## Dy8 Ge6 Na2 O26 in P-3
r2SCAN results
ΔHf: -2.81 eV per atom

## SnSbSe2S2 in P-3m1
r²SCAN+rVV10 results
ΔHf: -0.31 eV per atom